Calculated properties

Bi1 K2 Na1 (space group P63/mmc, no. 194), biaxially strained by -2% in the (0001) plane; HSE06 hybrid DFT; calculated band gap: 0.40 eV
Al1 Bi1 Ga1 In2 P3 (space group Cm, no. 8); PBE0; calculated band gap: 1.08 eV